Calculated properties

Crystal & Space group & Case & Theory & Phonon frequency below which 50% of the heat is carried [cm⁻¹] & Phonon frequency below which 90% of the heat is carried [cm⁻¹] \\
\hline
NdBr3 & Cmcm & at 600 K & r²SCAN+rVV10 & 40 & 112 \\